PBEsol on r2SCAN geometries gives vanadium diffusion by exchange with a vacancy in Ti2CN (I4_1/amd) (ordered-alloy cell, substitutional defect at Ti as a complex with a Ti monovacancy) (remark: the same calculation in r2SCAN missed its lab check; diffusion in real samples may be far faster) an activation energy of diffusion with equilibrium vacancies (against bulk Ti) of 10.30 eV.
RPBE on r2SCAN geometries predicts that Sb migration by the vacancy mechanism in ScAl (Pm-3m) (on Al's site, paired with a vacancy of Al, rich limits set by the pure elements or spontaneous vacancies, ignoring other compounds) (remark: the same calculation in r2SCAN missed its lab check; the whole cell distorts, so it may depend on the cell's size; an upper bound; diffusion in real samples may be far faster) has an activation energy of diffusion with equilibrium vacancies (Sc-rich) of 2.42 eV and an activation energy of diffusion with equilibrium vacancies (Al-rich) of 3.28 eV.
PBEsol on r2SCAN geometries gives palladium diffusion by exchange with a vacancy in hafnium carbide (HfC) (Fm-3m) (at a C lattice site with a paired C vacancy, rich limits bounded by the pure elements or by spontaneously forming vacancies, no competing compounds included) (remark: the same calculation in r2SCAN missed its lab check; diffusion in real samples may be far faster) an activation energy of diffusion with equilibrium vacancies (Hf-rich) of 3.30 eV and an activation energy of diffusion with equilibrium vacancies (C-rich) of 4.52 eV.
RPBE on r2SCAN geometries gives calcium diffusion by exchange with a vacancy in pentatitanium trisilicide (Ti5Si3) (P6_3/mcm) (at a Ti lattice site with a paired Ti vacancy, rich limits bounded by the pure elements or by spontaneously forming vacancies, no competing compounds included) (remark: the same calculation in r2SCAN missed its lab check; an upper bound; diffusion in real samples may be far faster) an activation energy of diffusion with equilibrium vacancies (Ti-rich) of 5.18 eV and an activation energy of diffusion with equilibrium vacancies (Si-rich) of 3.98 eV.
optB86b-vdW on r2SCAN geometries gives palladium diffusion by exchange with a vacancy in trinickel silicide (Ni3Si) (Pm-3m) (at a Ni lattice site with a paired Ni vacancy, rich limits bounded by the pure elements or by spontaneously forming vacancies, no competing compounds included) (remark: the same calculation in r2SCAN missed its lab check; an upper bound; diffusion in real samples may be far faster) an activation energy of diffusion with equilibrium vacancies (Ni-rich) of 2.49 eV and an activation energy of diffusion with equilibrium vacancies (Si-rich) of 1.88 eV.
optB86b-vdW on r2SCAN geometries predicts that iridium diffusion by exchange with a vacancy in rhodium silicide (RhSi) (Pnma) (Rh-substitutional, in a pair with V_Rh, axes chosen so that c > a > b, rich limits at Δμi = 0 or zero vacancy formation energy, whichever is reached first, without other compounds) (remark: the same calculation in r2SCAN missed its lab check; diffusion in real samples may be far faster) has an activation energy of diffusion with equilibrium vacancies (Rh-rich) of 5.45 eV and an activation energy of diffusion with equilibrium vacancies (Si-rich) of 3.88 eV.
DFT-r2SCAN predicts that In migration by the vacancy mechanism in OsAl (Pm-3m) (on Os's site, paired with a vacancy of Os, rich limits set by the pure elements or spontaneous vacancies, ignoring other compounds) (remark: this method missed its lab check; an upper bound; diffusion in real samples may be far faster) has an activation energy of diffusion with equilibrium vacancies (Os-rich) of 4.27 eV and an activation energy of diffusion with equilibrium vacancies (Al-rich) of 3.39 eV.
DFT-r2SCAN gives tantalum diffusion by exchange with a vacancy in ruthenium monosilicide (RuSi) (Pm-3m) (at a Ru lattice site with a paired Ru vacancy, rich limits bounded by the pure elements or by spontaneously forming vacancies, no competing compounds included) (remark: this method missed its lab check; an upper bound; diffusion in real samples may be far faster) an activation energy of diffusion with equilibrium vacancies (Ru-rich) of 4.38 eV and an activation energy of diffusion with equilibrium vacancies (Si-rich) of 4.11 eV.